Calculated properties

We ran GGA-PBEsol on the (110) surface of ordered InSe$_{0.5}$S$_{0.5}$ (Pmn2$_{1}$) (slab thickness = 7.6 Å) and found that its calculated lowest direct band-gap energy E$_{dir}$ is 0.957 eV.
When the (010) surface of PtNiCu3 (Imm2) (3.5 Å film) is calculated with PBEsol+SOC, the electronic DOS in a window of about ±0.2 eV centered on the Fermi energy is 1.099 states/eV per atom, the maximum local spin moment is 0.351 μ_B and the maximum on-site orbital magnetic moment (absolute value) is 0.059 μ_B.
We ran GGA-PBEsol on a neutral Mg self-interstitial in ordered MgIn$_{4.5}$Ga$_{0.5}$ (P4/mmm) (calculated in a cell of 24 atoms) and found that its electronic DOS in a window of about ±0.4 eV centered on the Fermi energy is 0.386 states/eV per atom.
When a neutral Y vacancy in Y2IrNiAl (Imm2) (30-atom cell) is calculated with r²SCAN, the electronic DOS in a window of about ±0.4 eV centered on the Fermi energy is 0.635 states/eV per atom.
We ran HSE on the (010) surface of WIrRh (P2$_{1}$/m) (slab thickness = 6.5 Å) and found that its calculated band gap E$_{g}$ is 0.00 eV.
When KInTe$_{2}$ (I$\bar{4}$2d) is calculated with HSE (remark: doubtful: the cell is unstable against strain in DFT), the elastic tensor component C$_{11}$ is 39.37 GPa, the elastic tensor component C$_{12}$ is 16.32 GPa, the elastic tensor component C$_{13}$ is 13.11 GPa, the elastic tensor component C$_{33}$ is 11.69 GPa and the elastic tensor component C$_{44}$ is 7.44 GPa.
We ran rVV10 on As on the Te site (site 4 of 6) in Sc$_{2}$BiSbTe$_{6}$ (P1) (1 out of 18) (remark: doubtful: the moment doesn't fit the electron count, so bands are partly filled on this k-mesh) and found that its total magnetic moment per cell is 0.754 μ_B and its maximum local spin moment is 0.228 μ_B.
When the (100) surface of Ni2CuAl (I-4m2) (5.3 Å film) is calculated with MGGAC, the electronic DOS in a window of about ±0.2 eV centered on the Fermi energy is 0.716 states/eV per atom.
When a neutral Si-on-Co antisite in Fe3CoSi4 (R3) (32-atom cell, from the pure elements) is calculated with SevenNet-l3i5 (machine-learned potential), the formation energy is 1.66 eV.
We ran SOGGA on La$_{10}$Ge$_{3}$As$_{3}$ (P$\bar{6}$2m) and found that its electronic DOS in a window of about ±0.4 eV centered on the Fermi energy is 1.019 states/eV per atom.
When a (010) film of Ca2PdAu (about 9 Å thick (on the ordered crystal's own axes), with Cu for the outermost Au) is calculated with GGA-PBEsol, the calculated band gap E$_{g}$ is 0.00 eV.
When Yb$_{2}$PdPt$_{5}$ (I4/mmm) is calculated with r²SCAN, the D$_{calc}$ is 17.57 g/cc, the mean nearest-neighbour distance is 2.867 Å, the unit cell dimension a is 5.734 Å, the cell length c is 8.212 Å, the average distance from Pt to its 12 nearest neighbors is 2.879 Å and the average distance from Pd to its 12 nearest neighbors is 2.879 Å.
We ran PET-OMat-S (machine-learned potential) on Mg$_{4}$La$_{2}$PtAg (Amm2) and found that its B$_{0}$ is 52 GPa.
We ran GGA-PBEsol on Re on the Ge site in Cr3Si-type V$_{3}$Ge (1 out of 8) and found that its electronic DOS in a window of about ±0.4 eV centered on the Fermi energy is 1.128 states/eV per atom.
We ran GGA-PBEsol on the (010) surface of Cd$_{2}$HgSeTe$_{2}$ (Cmc2$_{1}$) (slab thickness = 3.9 Å) and found that its ionization potential (IP) is 5.33 eV.
We ran GGA-PBEsol on Pb$_{2}$FeTaO$_{6}$ (I4/m) (remark: not the ground state) and found that its V/N is 12.6 A^3/atom.
When the (10$\bar{1}$0) surface of Na$_{3}$Sr$_{3}$Sb$_{2}$Bi (P$\bar{6}$2m) (slab thickness = 7.1 Å) is calculated with GGA-PBEsol, the surface energy σ is 0.66 J/m².
When the (100) surface of D022 VAl3 (I4/mmm) (3.7 Å film) is calculated with LDA, the electronic DOS in a window of about ±0.2 eV centered on the Fermi energy is 0.852 states/eV per atom, the spin polarisation near the Fermi level is -7.51 % and the maximum local spin moment is 1.288 μ_B.
When ordered Al$_{0.5}$Ga$_{0.5}$GeS$_{3}$ (P312) is calculated with HSE06+BSE, the reflectance R at λ = 589 nm is 25.36 % and the real part of the complex refractive index at 589 nm is 3.029.
We ran r²SCAN on the (010) surface of Sc$_{2}$PdCuAl$_{4}$ (Amm2) (slab thickness = 10.3 Å) and found that its calculated band gap E$_{g}$ is 0.00 eV.
When La substituting for Sc in MgScRhIn3 (Pmma) (1 in 4) is calculated with r²SCAN, the substitution energy is -0.76 eV.
We ran HSE on Cd on the Ti site (site 2 of 2) in D024 TiPt$_{3}$ (P6$_{3}$/mmc) (1 out of 8) and found that its electronic DOS in a window of about ±0.4 eV centered on the Fermi energy is 0.346 states/eV per atom.
When the (110) surface of Cs$_{2}$Rh$_{2}$NiS$_{4}$ (Fmmm) (slab thickness = 7.6 Å) is calculated with GGA-PBEsol, the calculated band gap E$_{g}$ is 0.00 eV.
When the (010) surface of BaMgF$_{4}$ (Cmc2$_{1}$) (slab thickness = 14.6 Å) is calculated with r²SCAN, the ionization potential (IP) is 8.52 eV.
We ran PET-OMat-S (machine-learned potential) on a neutral Hf-on-Pd antisite in Hf2PdNi3Al2 (P3m1) (32-atom cell, from the pure elements) and found that its formation energy is 2.90 eV.
We ran r²SCAN+SOC on Zn on the Ga site in PdNiCuGa (I$\bar{4}$m2) (1 out of 8) and found that its electronic DOS in a window of about ±0.4 eV centered on the Fermi energy is 0.330 states/eV per atom.
We ran WC on a neutral S self-interstitial in ordered Cd$_{0.5}$Zn$_{0.5}$S (P$\bar{4}$m2) (relative to the pure elements, supercell of 32 atoms) (remark: doubtful: it includes the strain energy of another functional's geometry) and found that its formation energy is 1.51 eV.
We ran AM05 on Ag9Ga2Sn16 (Cm) (close pair) (remark: doubtful: it includes the strain energy of another functional's geometry) and found that its pairwise interaction energy ΔE$_{int}$ (positive = repulsive) is -0.142 eV.
We ran HISS on the (100) surface of GaAl$_{2}$AsSb$_{2}$ (I$\bar{4}$m2) (slab thickness = 4.2 Å) and found that its calculated lowest direct band-gap energy E$_{dir}$ is 2.133 eV.
We ran MACE-MPA-0 (machine-learned potential) on Y$_{6}$PdPtAg$_{4}$ (I4/mmm) and found that its formation energy is -0.59 eV atom⁻¹.
When MoAs$_{2}$ (Cmc2$_{1}$) is calculated with HSE, the electronic DOS in a window of about ±0.2 eV centered on the Fermi energy is 0.112 states/eV per atom.
When Sc substituting for Sr in BaSrTiNbO6 (F-43m) (1 in 4) is calculated with GGA-PBEsol (remark: doubtful: the k-mesh, or the interpolation on it, may be too coarse), the electronic DOS in a window of about ±0.4 eV centered on the Fermi energy is 0.263 states/eV per atom.